Computed values

formula & space group & functional & L* & CIELAB a* & yellowness (b*) & metric chroma C*$_{ab}$ \\
\hline
La6SbP2S3 & C2/m & r2SCAN+rVV10 & 57 & -6 & -5 & 8 \\
yttrium nickel germanide (YNi$_{6}$Ge$_{4}$) & P-6m2, no. 187 & DFT-r2SCAN & 76 & 1 & 9 & 9 \\
molybdenum chromium carbide (Mo$_{2}$Cr$_{3}$C$_{2}$) & C2/m, no. 12 & DFT-r2SCAN & 81 & 1 & 1 & 2 \\
La-Pd-Ga compound La$_{5}$Pd$_{2}$Ga & I4/mcm, no. 140 & DFT-r2SCAN & 83 & -2 & 8 & 8 \\